At the r2SCAN ΔSCF on r2SCAN+rVV10 geometries level, a surface Cu atom (bonded to O, and to Cl of the adsorbate; 0.6 Å below the adsorbate-free surface's top heavy atom) beside reacted SiHCl3 (split into Cl2HSi (on Cu and O) and Cl (on Cu)) on bare Cu2O(111) surface (coverage 0.81 per nm²) (remark: its lab check passed, but had no case like this; another termination may be more stable; the surface is metastable, as it has a lower form; includes a rearrangement of the slab; other products may be lower; less sure for a transition metal in a compound) shows a core-level Cu 2p3/2 binding-energy shift (relative to the substrate's own line) of 0.35 eV, an initial-state part of the Cu 2p3/2 shift (relative to the substrate's own line) of -0.36 eV and a final-state (screening) part of the Cu 2p3/2 shift (relative to the substrate's own line) of 0.71 eV.